Computed values

When a surface Zn atom (bonded to 4 O; 2.5 Å below the adsorbate-free surface's top heavy atom) beside the adsorbed product of the step O-H* + AlMe3 → O-AlMe2* + CH4 on OH-terminated amorphous InGaZnO$_{4}$ (6.9 OH nm⁻²) (surface coverage 0.86 nm⁻²) is calculated with r²SCAN+rVV10 (remark: one small patch, and a learned potential made the glass; the surface is metastable, as it has a lower form; the product may have lower forms), the shortest bond length Zn-O is 1.88 Å and the longest bond length Zn-O is 2.04 Å.

When a surface Zn atom (bonded to 4 O; 1.3 Å below the adsorbate-free surface's top heavy atom) beside the adsorbed product of the step OH* + CF3COOH → O2CCF3* + H2O on hydroxylated (0001) slab of wurtzite ZnO (bridging OH: 5.6 nm⁻²) (surface coverage 0.92 nm⁻²) is calculated with r²SCAN+rVV10 (remark: the slab has an unscreened polarization field; the product may have lower forms), the shortest bond length Zn-O is 1.96 Å and the longest bond length Zn-O is 2.12 Å.